We ran r²SCAN on ordered Y3CTe1.5Se0.5 (C2/m, No. 12) and found that its interband imaginary permittivity ε″ at 3 eV is 5.9 and its interband imaginary permittivity ε″ at 5 eV is 9.7. When CaMgIn2 intermetallic (P4/mmm, No. 123) is calculated with r²SCAN, the interband imaginary permittivity ε″ at 3 eV is 5.4 and the interband imaginary permittivity ε″ at 5 eV is 4.7. We ran r²SCAN on Mg4Cu2Zn intermetallic (R-3m, No. 166) and found that its interband imaginary permittivity ε″ at 3 eV is 5.3 and its interband imaginary permittivity ε″ at 5 eV is 2.3. When the yttrium nickel phosphide YNiP (P-6m2, No. 187) is calculated with r²SCAN, the interband imaginary permittivity ε″ at 3 eV is 4.9 and the interband imaginary permittivity ε″ at 5 eV is 9.0.